First-principles data

compound, space group, system, theory, lowest optical-branch frequency at the BZ center (negative for an imaginary mode) [cm^-1]
RbCrF6, "R-3, #148", -2.4% isotropic strain within the (0001) plane, HSEsol, -187.1